Calculated properties

At the kinetic Monte Carlo on the mean of r²SCAN and BEEF-vdW level, O_ads on Nb(110) (O2 dose 300 L, dosing temperature 250 K) (remark: a bulk oxide is more stable) shows an oxygen coverage of 1 ML.
According to kinetic Monte Carlo on PET-MAD (a learned potential), O_ads on Pd(111) (O2 dose 1 L, dosing temperature 700 K) has an oxygen coverage of 0.23 ML.